First-principles data

Q: What does r2SCAN give for diffusion of N along the Σ3 (112) symmetric tilt grain boundary with a [1-10] tilt axis in bcc Mo (remark: this method missed its lab check)?
A: The relative energy of substitutional N, referenced to the most stable N state there is 2.05 eV and the ΔE(N_i) relative to the most stable N state there is 0.00 eV.

Q: What does RPBE give for N diffusion along the Σ7 (321)[-111] symmetric tilt grain boundary in fcc Rh (remark: the same calculation in r2SCAN missed its lab check)?
A: The relative energy of substitutional N, referenced to the most stable N state there is 0.63 eV and the ΔE(N_i) relative to the most stable N state there is 0.00 eV.